Simulation summary

gas-phase dissociative ionization e⁻ + AuMe(PMe3) → Au(PMe3) + CH3⁺ + 2 e⁻ by r2SCAN-D4//ωB97X-D3(BJ) (remark: not checked against measurements) → thermochemical threshold at 0 K 13.20 eV
polar dissociation of an isolated SnF2(OH)2 molecule to SnF(OH)2⁺ and F⁻ by electron impact by r2SCAN-D4//ωB97X-D3(BJ) (remark: not checked against measurements) → thermochemical threshold at 0 K 10.10 eV
e + GeCl2(C2H4) → C2H4 + GeCl2+ + 2e (dissociative ionization, gas phase) by r2SCAN-D4//ωB97X-D3(BJ) (remark: not checked against measurements) → thermochemical threshold at 0 K 10.29 eV
the gas-phase dissociative electron attachment e⁻ + Si(GeH3)F3 → SiF3 + GeH3⁻ by r2SCAN-D4//ωB97X-D3(BJ) (remark: not checked against measurements) → thermochemical threshold at 0 K 1.62 eV
gas-phase dissociative ionization e⁻ + Ru(cod)(CO)2 → Ru(CO)2 + cod⁺ + 2 e⁻, cod: 1,5-cyclooctadiene by ωB97M-V//ωB97X-D3(BJ) (remark: not checked against measurements) → thermochemical threshold at 0 K 11.19 eV
gas-phase dissociative ionization e⁻ + i-C3F7CN → (CF3)2CCN + F⁺ + 2 e⁻, parent molecule: heptafluoroisobutyronitrile by r2SCAN-D4//ωB97X-D3(BJ) → thermochemical threshold at 0 K 21.42 eV
gas-phase dissociative ionization e⁻ + Ca(allyl)2 → Ca(allyl) + allyl⁺ + 2 e⁻ by B2GP-PLYP-D3(BJ)//ωB97X-D3(BJ) (remark: not checked against measurements) → thermochemical threshold at 0 K 10.48 eV
gas-phase dissociative electron attachment e⁻ + GeMe3I → GeMe2I + CH3⁻ by PBE0-D3(BJ)//ωB97X-D3(BJ) (remark: not checked against measurements) → thermochemical threshold at 0 K 3.31 eV